First-principles data

La$_6$Ge$_2$I$_5$Br$_2$ [C2/m, #12]; r²SCAN+rVV10; ω$_p$,max: 2.80 eV; plasma frequency ratio (largest/intermediate): 2.9
NbTaSe$_2$S$_4$ [P2$_1$/m, #11]; r²SCAN+rVV10; ω$_p$,max: 2.65 eV; plasma frequency ratio (largest/intermediate): 2.6